Calculated properties

compound  space group  method  result
bismuth magnesium iron oxide BiMg$_2$FeO$_6$  R3, no. 146  r2SCAN+U and HSE06  vibrational frequency with the highest IR intensity 447 cm-1; IR intensity of the most intense mode 2323 km/mol; IR intensity summed over all modes 7914 km/mol; max. polar LO freq. 667 cm-1
gallium titanium nitride Ga$_2$Ti$_5$N$_3$  R$\bar{3}$m, no. 166  r2SCAN  ρ (I ∥ a) at 300 K 52 uOhm cm; resistivity parallel to c at 300 K 72 uOhm cm